Task: estimate the r2SCAN meta-GGA result for a neutral Se vacancy (site 3 of 4) in orthorhombic Nb2WReSe8 in No. 25 (24-atom cell).
Answer: average DOS within approximately ±0.4 eV of the Fermi level 0.351 states/eV per atom, spin polarization ratio near the Fermi energy -27.77 %, total magnetic moment per cell 3.565 μ_B and largest atomic spin magnetic moment 0.534 μ_B

Task: estimate the rVV10 result for a neutral Mo vacancy in WTiMo2S8 in Imm2 (24-atom cell) (remark: doubtful: the cell, or its vacuum, may be too small for this result).
Answer: average DOS within approximately ±0.4 eV of the Fermi level 0.479 states/eV per atom

Task: estimate the DFT-LDA result for a neutral Zr interstitial in Mg2Zr2Ti in I4/mmm (65-atom cell).
Answer: average DOS within approximately ±0.4 eV of the Fermi level 0.841 states/eV per atom

Q: What does HSE06 hybrid DFT give for a neutral Al-on-Zr antisite in Zr2AlN in R-3m (52-atom cell)?
A: The average DOS within approximately ±0.4 eV of the Fermi level is 0.313 states/eV per atom.

Q: What does BEEF-vdW give for orthorhombic NbW6Mo5 in No. 71?
A: The average DOS within approximately ±0.4 eV of the Fermi level is 0.500 states/eV per atom.

Q: What does AM05 give for Ba6Mg5Ag in Cmmm?
A: The average DOS within approximately ±0.4 eV of the Fermi level is 0.879 states/eV per atom.

Task: estimate the HISS result for a neutral O interstitial in monoclinic Y3Zn4Ga4 in No. 12 (33-atom cell).
Answer: average DOS within approximately ±0.4 eV of the Fermi level 0.177 states/eV per atom

Q: What does AM05 give for a neutral Ru antisite on the Ir site in rhombohedral W3Mo3RuIr in No. 146 (32-atom cell)?
A: The average DOS within approximately ±0.4 eV of the Fermi level is 1.016 states/eV per atom.

Q: What does DFT-LDA give for Cu7BiO12 in Im-3?
A: The average DOS within approximately ±0.4 eV of the Fermi level is 0.472 states/eV per atom.

Task: estimate the BEEF-vdW result for a Co-for-Ni substitution (site 1 of 2) in orthorhombic Ni3Al2 in No. 43 (1 in 18).
Answer: average DOS within approximately ±0.4 eV of the Fermi level 0.673 states/eV per atom

Task: estimate the HSEsol result for a Ga-for-Fe substitution (15-fold site) in η-Fe5Si3 (1 in 20).
Answer: average DOS within approximately ±0.4 eV of the Fermi level 0.247 states/eV per atom, spin polarization ratio near the Fermi energy -26.70 % and largest atomic spin magnetic moment 2.688 μ_B

Task: estimate the HSE12s result for a neutral H interstitial in tetragonal Pd3Sn in No. 139 (32-atom cell).
Answer: average DOS within approximately ±0.4 eV of the Fermi level 0.279 states/eV per atom